Simulation summary

surface formed by adsorbing HCl on bare GaAs(110) at an areal density of 4.4 nm⁻², in-plane supercell area: 1.35 nm2 by r2SCAN+rVV10 (remark: from a provisional projection) → initial-state average ICOHP of the back bonds to Ga left unbroken, for surface As that gains 1 added H neighbours -5.25 eV, mean ICOHP of the intact As–Ga back bonds after modification, for surface As bonded to 1 added H -5.04 eV